PBEsol gives the (100) surface of AgBGeO4 (I-4) (12.1 Å film) an EA of 3.98 eV.